Simulation summary

Q: What does r2SCAN meta-GGA give for a (101)-oriented surface of Rb2Hg2SnI4 [I4/mmm] (6.3 Å thick)?
A: The valence band maximum below the vacuum level is 4.68 eV.

Q: What does DFT-LDA give for a (11-20)-oriented surface of ordered Mg0.25Cd0.25Zn0.5Te [P3m1] (6.6 Å thick)?
A: The valence band maximum below the vacuum level is 5.71 eV.

Task: estimate the r2SCAN meta-GGA result for a (100)-oriented surface of MnZn2N3 [Cmc21] (9.4 Å thick) (remark: not the ground state).
Answer: valence band maximum below the vacuum level 4.58 eV

Task: estimate the DFT-LDA result for a (001)-oriented surface of CdGa2GeO6 [C2/c] (10.5 Å thick).
Answer: valence band maximum below the vacuum level 7.24 eV

Task: estimate the HISS+SOC result for a (010)-oriented surface of Pb3Sn2S2Te3 [Cm] (8.7 Å thick).
Answer: valence band maximum below the vacuum level 4.90 eV

Task: estimate the HSE06+D3(BJ) result for a sheet of ZnSnO3 [R3m] (2 layers) (remark: doubtful).
Answer: valence band maximum below the vacuum level 5.92 eV

Q: What does HSEsol give for a (001)-oriented surface of SrHN [Pnma] (11.1 Å thick)?
A: The valence band maximum below the vacuum level is 3.04 eV.

Q: What does r²SCAN+D3(BJ) give for a 2D sheet of Te2As2S [P-1] (2-layer stack)?
A: The valence band maximum below the vacuum level is 5.32 eV.